transition-state theory on rev-vdW-DF2//r2SCAN+rVV10 run on amorphous HfO2 film surface with an areal OH density of 6.7/nm², full inhibitor layer of diethyl disulfide (bound by Et2S2 → Et2S2*), in-plane cell area 1.19 nm², areal density of 0.8 molecules/nm² (remark: r2SCAN+rVV10 missed its lab check on layers' densities and losses; one more molecule would fit; one patch of a glass that a learned potential made; this layer may not form) finished: log10[k_des,mol (s⁻¹)] at 150 °C = 5.6, log10[k_des,mol (s⁻¹)] at 250 °C = 7.9, log10[k_des,mol (s⁻¹)] at 350 °C = 9.4, log10[k_des,mol (s⁻¹)] at 450 °C = 10.4
r2SCAN+rVV10 run on freestanding (101)-oriented tetragonal ZrO2 (P42/nmc) thin film with a thickness of 5 cation layers, atomic oxygen chemisorbed as peroxide, 4 per side in each 45 Å² surface cell, axes of the 3.6 × 3.6 × 5.2 Å cell (remark: not checked against measurements) finished: vertical distance from cation layer 1 to cation layer 2, counted from the face where the vacuum level is higher = 3.063 Å, vertical distance from cation layer 2 to cation layer 3, counted from the face where the vacuum level is higher = 2.974 Å, vertical distance from cation layer 3 to cation layer 4, counted from the face where the vacuum level is higher = 3.002 Å, vertical distance from cation layer 4 to cation layer 5, counted from the face where the vacuum level is higher = 3.128 Å
transition-state theory on rev-vdW-DF2//r2SCAN+rVV10 (no better than guessing on published processes) run on bare TiN(100) against amorphous Al2O3 terminated by 7.2 OH per nm², initial uptake of bis(tert-butylimido)bis(dimethylamido)molybdenum after the inhibitor pyridine (100 Pa; a layer with a one-molecule gap in each cell wherever it stays), precursor gas at 10 Pa (remark: this method missed its lab check on sticking probabilities; first steps on ideal surfaces, not a film's selectivity; one patch of a glass that a learned potential made; the limits are for a further step that takes 1 s or no time; the slab has a lower form; this approach missed its lab check on selectivity; uptake on TiN(100) is rough) finished: lower bound on log₁₀(r_TiN(100)/r_Al2O3) at 150 °C = -31.2, lower bound on log₁₀(r_TiN(100)/r_Al2O3) at 250 °C = -29.5, lower bound on log₁₀(r_TiN(100)/r_Al2O3) at 350 °C = -26.9, log10 of the TiN(100)/Al2O3 uptake rate ratio, upper limit, at 150 °C = -21.1, log10 of the TiN(100)/Al2O3 uptake rate ratio, upper limit, at 250 °C = -17.7, log10 of the TiN(100)/Al2O3 uptake rate ratio, upper limit, at 350 °C = -15.2
r2SCAN meta-GGA run on InAs in F-43m, P on As's site at the coherent twin boundary on (111), a rotation twin, charge 0 (remark: not checked against measurements) finished: segregation energy at the site closest to the fault plane (negative = bound) = 0.002 eV, E_seg at the most stable site near the fault, negative for binding = -0.001 eV, Δγ per 1% of sites (dilute random solution estimate) = 0.0 mJ/m²
HSE06 on r2SCAN geometries run on non-crystalline In–Ga–Zn oxide with [In]:[Ga]:[Zn] = 2:2:1, Ga atom (bonded to 5 O; 3.50 Å from the defect) at interstitial H (charge -1; as H on metal; nearest metals In at 1.9 Å, In at 2.0 Å, Zn at 2.5 Å, Ga at 2.7 Å and Zn at 3.1 Å) (remark: such values missed their lab check; a learned potential made the glass; usually not the lowest form at this charge; includes a lasting rearrangement of the glass; the sign means little, as η is near 1) finished: ⁷¹Ga C_Q = 13.9 MHz
optB88-vdW//rev-vdW-DF2 run on AlH(CH3)F adsorbed on IrAl(110) exposing both Al and Ir atoms (remark: the same calculation in rev-vdW-DF2 missed its lab check on binding energies; a bond is so stretched that an adsorbate may be little more than its pieces) finished: adsorption Gibbs free energy ΔG_ads(T, p) at T = 200 °C and p = 10 Pa, harmonic approximation = -1.73 eV, adsorption Gibbs free energy ΔG_ads(T, p) at T = 300 °C and p = 10 Pa, harmonic approximation = -1.46 eV, adsorption Gibbs free energy ΔG_ads(T, p) at T = 400 °C and p = 10 Pa, harmonic approximation = -1.20 eV
r2SCAN meta-GGA run on hcp Ru(0001) / about 10 Å of melt-quenched TaN / fcc Cu(111) junction, mean of 3 small samples, listed from the bottom up, matched at 12:13 surface cells, strained by up to 1.4%, each crystal's close-packed rows turned from the last one's by 16° (remark: this method missed its lab check; a learned potential made the glass) finished: rigid-separation work at the weakest cleavage plane = 2.59 J m⁻², relaxed work of separation at the weakest rigid cut = 1.98 J m⁻²
r2SCAN+rVV10 run on 5-coordinated surface site of GaF3 (01-12), reaction GaCl3* → Ga vacancy + GaCl3(g) at a top Ga atom (originally bonded to 5 F), surface unit cell of 2.01 nm² (remark: not checked against measurements; a state may be metastable) finished: energy required for desorption of the etch product = 2.68 eV
transition-state theory on rev-vdW-DF2 with r2SCAN+rVV10's prefactor run on a single Zn adatom on monolayer MoS2 (remark: the same calculation in r2SCAN+rVV10 missed its lab check on barriers; only a scale, as the barrier is under 3 kT) finished: per-path rate constant for hopping in the lowest-barrier direction at 25 °C = 4.9e+11 s⁻¹, per-path rate constant for hopping in the lowest-barrier direction at 100 °C = 5.3e+11 s⁻¹, per-path rate constant for hopping in the lowest-barrier direction at 250 °C = 5.8e+11 s⁻¹, per-path rate constant for hopping in the lowest-barrier direction at 400 °C = 6.1e+11 s⁻¹
HISS + transition-state theory with r2SCAN prefactors run on V_O defect in amorphous In-Ga-Zn oxide, In/Ga/Zn = 3/2/1, sample #3, 174 atoms (remark: a learned potential made the glass; not checked against measurements; corrected for the glass's own relaxation) finished: common logarithm of the defect's diffusion coefficient in cm² s⁻¹, charge state +2, 100 °C = -19.5, common logarithm of the defect's diffusion coefficient in cm² s⁻¹, charge state +2, 200 °C = -15.8, common logarithm of the defect's diffusion coefficient in cm² s⁻¹, charge state +2, 300 °C = -13.4, common logarithm of the defect's diffusion coefficient in cm² s⁻¹, charge state +2, 400 °C = -11.7
r2SCAN + T-matrix and Boltzmann transport run on β-Si3N4, P(N), 6h N site, charge +1, 1 unpaired electron, no free-carrier scattering, averaged over directions (remark: this method missed its lab check on dopants that give free carriers; the defect's scattering is probably a little low; leaves out scattering by the defect's spin or reorientation; this method makes the pure crystal's conductivity far too high) finished: lattice heat conductivity for 1 × 10¹⁷ defects per cubic centimetre at 300 K = 204 W m-1 K-1, lattice thermal conductivity at 300 K for a defect concentration of 1 × 10¹⁸ cm⁻³ = 198 W m-1 K-1, κ_L at 300 K with 1 × 10¹⁹ defects/cm³ = 160 W m-1 K-1, phonon thermal conductivity at 300 K and a defect density of 1 × 10²⁰ cm⁻³ = 77.7 W m-1 K-1
HISS run on O_i in a-InGaZnO4 (quench rate 3 K/ps), site relaxing to an O–O peroxide dimer in the 0 charge state, with two Ga neighbors at 1.93 and 1.94 Å on one end, In at 2.25 Å and Zn at 2.38 Å on the other (remark: a learned potential made the glass; not checked against measurements, and a related check on crystals missed; a single hole may be bound too weakly; one site in one model) finished: defect correlation energy U_eff = -0.72 eV
ωB97M-V/SMD//B3LYP-D4 run on first intermediate in the aqueous cleavage of the Si-O bond of Si(OSiH3)3-OH (a cluster model of SiO2) by water, 3 further explicit waters, in pure water, associative path; at this point: adduct finished: Wiberg index of the scissile Si–O bond to the leaving group = 0.70, intrinsic atomic orbital partial charge on the central silicon atom = 1.87 e, partial charge on the leaving oxygen from intrinsic atomic orbital analysis = -0.87 e
scalar-relativistic r2SCAN run on isolated neutral C–Lu diatomic system, lowest-energy state found, separate α and β spatial orbitals (remark: spin-contaminated, so the true ground state's may differ) finished: net number of unpaired spins at a separation of 0.25 Å = 1
HSE06 on r2SCAN+rVV10 geometries run on paired Sc_Al substituents at the 180° DW on (21-30) in wz-AlN, kinked IDB*, kink spacing 2½ cells, migrating by kink motion, charge state 0, defect at fractional coordinates (0.333, 0.667, 0) and (-0.333, 0.333, -0.5) of the nonpolar parent cell, one defect per 82 Å² of wall (remark: not checked against measurements) finished: overall activation energy for the domain wall to cross the defect, easier direction = 1.215 eV, E_a for domain-wall motion past the defect (overall, hard direction) = 1.215 eV, E_b of the pristine domain wall (same wall area) = 1.011 eV
r2SCAN+rVV10 run on β-ZrF4 (-111) facet, reaction ZrCl2* + F* + HCl(g) → ZrCl3* + HF(g) at a top Zr atom (originally bonded to 6 F), surface unit cell of 1.80 nm² (remark: not checked against measurements; a state may be metastable) finished: ΔE_uptake of the ligand = 0.49 eV